VCoIr in P63/mmc, 193Ir Mössbauer spectrum | DFT (r2SCAN) | isomer shift against Ir metal (Ir): 1.21 mm/s
RhIr2 in Immm, 193Ir Mössbauer spectrum | DFT (r2SCAN) | isomer shift against Ir metal (Ir): 0.32 mm/s
CrNiIr2 in Pmmm, no. 47, Mössbauer signal from 193Ir nuclei | DFT (r2SCAN) | isomer shift against Ir metal (Ir): 0.93 mm/s
Ca2Mg3Ir2 in C2/m, 193Ir Mössbauer spectrum | DFT (r2SCAN) | isomer shift against Ir metal (Ir): 1.30 mm/s
ScTiRhIr in F-43m, no. 216, Mössbauer signal from 193Ir nuclei | DFT (r2SCAN) | isomer shift against Ir metal (Ir): 1.77 mm/s | quadrupole splitting (Ir): 0.00 mm/s
Ir2SnGe in Pmmn, 193Ir Mössbauer spectrum | DFT (r2SCAN) | isomer shift against Ir metal (Ir): -0.45 mm/s
LaTiIr in P4/nmm, no. 129, Mössbauer signal from 193Ir nuclei | DFT (r2SCAN) | isomer shift against Ir metal (Ir): 2.66 mm/s
Eu2IrGa3 in P6_3/mmc, no. 194, Mössbauer signal from 193Ir nuclei | DFT (r2SCAN) | isomer shift against Ir metal (Ir): 0.09 mm/s
TlIrCl6 in R-3m, no. 166, Mössbauer signal from 193Ir nuclei | r2SCAN+rVV10 | isomer shift against Ir metal (Ir): -1.57 mm/s
W2Ir2PtB5 in Imm2, no. 44, Mössbauer signal from 193Ir nuclei | DFT (r2SCAN) | isomer shift against Ir metal (Ir): -0.17 mm/s
SrRuIrSn2 in P4/nmm, no. 129, Mössbauer signal from 193Ir nuclei | DFT (r2SCAN) | isomer shift against Ir metal (Ir): 0.45 mm/s
Y2RuIrGa4 in Amm2, 193Ir Mössbauer spectrum | DFT (r2SCAN) | isomer shift against Ir metal (Ir): 0.53 mm/s